First-principles data

HfCu4Zn (F-43m)
functional: SCAN
remark: doubtful: it includes the strain energy of another functional's geometry
formation energy: -0.19 eV per atom

C4Cl4S3 (P-1)
functional: r2SCAN+D3(BJ)
formation energy: -0.02 eV per atom

Mn2FeCoNi2 (P3m1), shear strain of +4.5% between the [11-20] and [1-100] directions
functional: SOGGA
density of states within about 0.2 eV of the Fermi level: 1.156 states/eV per atom
spin polarisation near the Fermi level: -50.93 %
largest spin moment on one atom: 3.275 μB

CrBi4Te7 (C2/m), -0.8% (010) biaxial strain
functional: PBEsol
volume: 31.6 Å³ per atom

CdLa2MnO6 (R-3)
functional: MACE-MPA-0+D3(BJ) (machine-learned potential)
remark: without LO-TO splitting
highest zone-center phonon frequency: 604 cm⁻¹

MnFe4Pd2Ni (P4/mmm), -1.2% uniaxial strain along [100]
functional: r2SCAN
reflectance at 589 nm: 59.60 %
refractive index at 589 nm: 2.970
extinction coefficient at 589 nm: 3.694
refractive index at 193 nm: 1.109
extinction coefficient at 193 nm: 1.749

CdHg4S2Se3 (Imm2)
functional: r2SCAN
volume: 28.0 Å³ per atom

Hg4Zn2Se5Te (P3m1)
functional: r2SCAN
volume: 28.3 Å³ per atom